Computed values

Within DFT-PBEsol, CoGaF6 (space group R-3) is found to have a lowest optical phonon at the zone centre (negative if imaginary) of 123.1 cm⁻¹. KNaCd2Bi2 (space group P4mm) was studied in PET-MAD-S 1.6 (machine-learned potential), where its lowest optical phonon at the zone centre (negative if imaginary) equals 30.75 cm⁻¹. Within DFT-PBEsol, RhPt2Mg3 (space group P4/mmm, tetragonal) is found to have a lowest optical phonon at the zone centre (negative if imaginary) of 86.89 cm⁻¹. Within HSEsol, ScAgCd2 (space group Fm-3m, cubic) (biaxial ε_∥ = +1.6%, (111) plane) is found to have a lowest optical phonon at the zone centre (negative if imaginary) of 97.43 cm⁻¹. AlIn3N2PAs (space group P1, triclinic) (uniaxially strained by -2% along [001]) was studied in DFT-HSE06, where its lowest optical phonon at the zone centre (negative if imaginary) equals 83.12 cm⁻¹. Within DFT-r2SCAN, PbNb2GaSb2 (space group P-4m2, tetragonal) is found to have a lowest optical phonon at the zone centre (negative if imaginary) of 75.21 cm⁻¹. Au2ZnSiTe4 (space group I-4, tetragonal) (constrained to the Ag2ZnSiTe4 lattice) was studied in DFT-r2SCAN, where its lowest optical phonon at the zone centre (negative if imaginary) equals 15.82 cm⁻¹. Within DFT-HSE06, trigonal BaSi2 (space group P-3m1) (+2.4% uniaxial strain along [0001], other dimensions held) is found to have a lowest optical phonon at the zone centre (negative if imaginary) of 131.5 cm⁻¹. Within PET-MAD-S 1.6 (machine-learned potential), TaNb3Mo2C3 (space group P3m1) is found to have a lowest optical phonon at the zone centre (negative if imaginary) of 39.27 cm⁻¹. Ag2PbSiS2Se2 (space group Fmm2, orthorhombic) was studied in DFT-r2SCAN, where its lowest optical phonon at the zone centre (negative if imaginary) equals 21.85 cm⁻¹. Ti6C (space group P-31m, trigonal) was studied in DFT-PBEsol, where its lowest optical phonon at the zone centre (negative if imaginary) equals 125.0 cm⁻¹. Within r2SCAN+rVV10, Ge2Sc2Se5 (space group R3m) is found to have a lowest optical phonon at the zone centre (negative if imaginary) of 26.68 cm⁻¹.